Computed values

1. YbZnPb(10-10) surface (P6₃mc), film 4.1 angstroms in thickness: DFT-LDA (remark: doubtful: it includes the strain energy of another functional's geometry) surface energy σ 1.08 J/m2
2. MgLaNi2Si2 (P-3m1), (11-20) surface, 4.1 Å film: hybrid DFT (HSE06) (remark: doubtful: it includes the strain energy of another functional's geometry) surface energy σ 1.27 J/m2
3. FePt₂(001) surface (I4₁/amd), film 11.5 angstroms in thickness: DFT (PBEsol) surface energy σ 2.62 J/m2
4. TiMo₂SiC₄(11-20) surface (P3m1), film 6.6 angstroms in thickness: PET-OMAD-S (machine-learned potential) surface energy σ 1.96 J/m2